* NdCo4B (P6/mmm): r2SCAN absorptive part of the interband relative permittivity at 3 eV 16, absorptive part of the interband relative permittivity at 5 eV 7.3
* ordered Cs0.5Li0.5YO2 (Cmcm): r2SCAN + SOC valence-band spin splitting Δv 0.00 meV, k-linear spin-splitting coefficient of the valence band 0.00 eV Å, spin-orbit-induced spin splitting in the conduction band 0.00 meV, conduction band spin splitting parameter αc 0.00 eV Å
* BaSrMgNbO6 (F-43m): r2SCAN average volume per atom 13.3 Å³/atom
* Sr2Pt4ZnGe3 (P-4m2): r2SCAN ωp 4.47 eV, Fermi-surface rms average of vF 5.38 ×10⁵ m/s, electrical resistivity times electron MFP 14.0 ×10⁻¹⁶ Ω m², ħω_p,min 3.57 eV, maximum Drude plasma frequency 4.85 eV, resistivity scaling figure of merit ρλ for the best axis 11.9 ×10⁻¹⁶ Ω m²